First-principles data

HCOOH* → HCO* + OH* on CH2CHCH2/Ru(0001) (CH2CHCH2 precoverage = 2.9 nm⁻²), cell cross-section 1.02 nm^2; harmonic transition-state theory on optB88-vdW//rev-vdW-DF2 (remark: the same calculation in rev-vdW-DF2 missed its lab check on clean surfaces' barriers; any barrier to entering the layer is left out); log10 of the reactive sticking coefficient at 300 °C, neglecting site blocking by the layer 0.0
elementary step CH3OH* → CH2OH* + H* on Rh(211) precovered with 1.7 cyclopentadienyl groups per nm², cell cross-section 1.78 nm^2; harmonic transition-state theory on r2SCAN+rVV10//rev-vdW-DF2 (remark: the same calculation in rev-vdW-DF2 missed its lab check on clean surfaces' barriers; the search may have missed a lower arrangement of the layer; any barrier to entering the layer is left out; the slab's lower magnetic state isn't used); log10 of the reactive sticking coefficient at 300 °C, neglecting site blocking by the layer -0.2
reaction Ni(iPr-amd)2* → Ni(CH3CH(CH2)NC(CH3)NCH(CH3)CH3)(iPr-amd)* + H* on Al/Ni-terminated NiAl(110) precovered with 3.0 C2H5 per nm², 1.64 nm² cell, iPr-amd: N,N'-diisopropylacetamidinate; harmonic transition-state theory on RPBE//rev-vdW-DF2 (remark: the surface itself rearranges; any barrier to entering the layer is left out; may be too fast, as any rise to the separated fragments isn't counted); log10 of the reactive sticking coefficient at 300 °C, neglecting site blocking by the layer -47.2
surface reaction Al(CH3)2Cl(ads) → Al(CH3)2(ads) + Cl(ads) on Al/Rh-terminated RhAl(110) with 15.8 Rh adatoms per nm², cell cross-section 1.01 nm^2; harmonic transition-state theory on RPBE//rev-vdW-DF2 (remark: may be too fast, as any rise to the separated fragments isn't counted); log10 γ at 300 °C, γ = reaction probability per gas-surface collision 0.0
AlCl3* → AlCl2* + Cl* on Al3Sc(111) (Al/Sc-terminated) with 2.5 nm⁻² of preadsorbed acetylacetonate, 2.03 nm² cell, acac: acetylacetonate; harmonic transition-state theory on rev-vdW-DF2 (remark: this method missed its lab check on clean surfaces' barriers; the barrier may be too high, as the path starts above the reactants' lowest state; may be too fast, as any rise to the separated fragments isn't counted); log10 of the reactive sticking coefficient at 300 °C, neglecting site blocking by the layer 0.0
reaction MoH2(EtCp)2* → MoH2(cyclo[C(CH2CH2)CHCHCHCH])(EtCp)* + H* on Mo(110) precovered with 9.1 O per nm², cell cross-section 1.75 nm^2; harmonic transition-state theory on RPBE//rev-vdW-DF2 (remark: may be too fast, as any rise to the separated fragments isn't counted); log10 of the reactive sticking coefficient at 300 °C, neglecting site blocking by the layer -13.4
surface reaction SiH3N(CH3)2_ad → SiH2N(CH3)2_ad + H_ad on Si-terminated CoSi2(111) in the presence of 5.4 coadsorbed Co per nm², cell cross-section 1.12 nm^2; harmonic transition-state theory on r2SCAN+rVV10//rev-vdW-DF2 (remark: the same calculation in rev-vdW-DF2 missed its lab check on clean surfaces' barriers; may include the slab's own magnetism; no saddle was found on the path; may be too fast, as any rise to the separated fragments isn't counted); log10 γ at 300 °C, γ = reaction probability per gas-surface collision 0.0
elementary step Co(CO)4* → Co(CO)3* + CO* over the Co/Si termination of CoSi(100) after deposition of 20.5 Co atoms per nm², cell cross-section 1.17 nm^2; harmonic transition-state theory on rev-vdW-DF2 (remark: this method missed its lab check on clean surfaces' barriers; may be too fast, as any rise to the separated fragments isn't counted); log10 γ at 300 °C, γ = reaction probability per gas-surface collision 0.0
reaction Ru(chd)(CO)3* → Ru(cyclo[CH2CHCHCHCHCH])(CO)3* + H* on Al-terminated RuAl(100) precovered with 16.1 H per nm², 1.61 nm² cell, chd: 1,3-cyclohexadiene; harmonic transition-state theory on r2SCAN+rVV10//rev-vdW-DF2 (remark: the same calculation in rev-vdW-DF2 missed its lab check on clean surfaces' barriers; any barrier to entering the layer is left out; may be too fast, as any rise to the separated fragments isn't counted); log10 of the reactive sticking coefficient at 300 °C, neglecting site blocking by the layer 0.0
ligand elimination from Ti(N(CH3)2)4* to Ti(N(CH3)2)3* + N(CH3)2* on the I-covered (5.5 per nm²) Si-terminated (111) face of C54-TiSi2, cell cross-section 1.82 nm^2; harmonic transition-state theory on rev-vdW-DF2 (remark: this method missed its lab check on clean surfaces' barriers; the barrier may be too high, as the path starts above the reactants' lowest state; the layer rearranges into a higher form than its reference, and a lower one may exist; any barrier to entering the layer is left out; may be too fast, as any rise to the separated fragments isn't counted); log10 of the reactive sticking coefficient at 300 °C, neglecting site blocking by the layer -6.8
dissociation of adsorbed W(CH3)6 into W(CH2)(CH3)5* and H* on Si-terminated WSi2(112) (tetragonal phase) bearing 3.2 N(CH3)2 per nm², cell cross-section 1.24 nm^2; harmonic transition-state theory on RPBE//rev-vdW-DF2 (remark: may be too fast, as any rise to the separated fragments isn't counted); log10 of the reactive sticking coefficient at 300 °C, neglecting site blocking by the layer -21.3
the reaction Al(C2H5)3* → Al(C2H5)2* + C2H5* on Al-terminated γ-TiAl(110) precovered with 7.3 Br per nm², 1.37 nm² cell; harmonic transition-state theory on rev-vdW-DF2 (remark: this method missed its lab check on clean surfaces' barriers; the layer has a lower arrangement that the search missed; the saddle has no imaginary mode on a rigid slab; the surface itself rearranges; may include a further rebuilding of the surface; any barrier to entering the layer is left out; the saddle is mainly another motion than the bond's breaking; may be too fast, as any rise to the separated fragments isn't counted); log10 of the reactive sticking coefficient at 300 °C, neglecting site blocking by the layer 0.0